First-principles data

Task: estimate the r²SCAN result for Hf5Ti3Mo6 (space group Pm).
Answer: average distance from Ti to its 8 nearest neighbors 2.835 Å and average distance from Hf to its 8 nearest neighbors 2.870 Å